Computed values

compound & space group & method & min. optical phonon freq. at Γ (imag. as negative) [cm⁻¹] \\
\hline
SnSiS4 & C2 & MACE-MPA-0 (machine-learned potential) & -34.92 \\